When TbNbO₄ (P2/c) is calculated with DFT-HSE06 (remark: 4f levels left out), the calculated least direct gap is 5.28 eV.
We ran r2SCAN+U fit to orders, Monte Carlo on KAgNi2F6 (Pmn21) and found that its Néel temperature by the fit to orders is 162 K.
We ran DFT-r2SCAN on Li₂TiO₃ (Fddd) and found that its shear modulus is 83 GPa and its Young's modulus is 204 GPa.
We ran a learned potential, on a structure that the potential relaxed and DFT didn't on Na₆Ge₂O₇ (R3̄) and found that its volume by a learned potential, on a structure that it relaxed and DFT didn't is 15.54 Å³ per atom, its formation energy by a learned potential, on a structure that it relaxed and DFT didn't is -1.960 eV per atom and its energy above rivals by a learned potential, on a structure that it relaxed and DFT didn't is 57 meV per atom.